crystal, symmetry, case, functional, calculated band gap [eV]
MnNi₄Ge, -, "(100) thin film, about 11 Å thick (on the ordered crystal's own axes), with Au for the outermost Ni", DFT (PBEsol), 0.0
rhombohedral La₂Y₃, R-3m, -, BEEF-vdW, 0.0
orthorhombic Cd₂SnSe₄, Fmm2, -, DFT (PBEsol), 0.9
TaCr2S6, P-31m, -, HSE06+D3(BJ), 0.0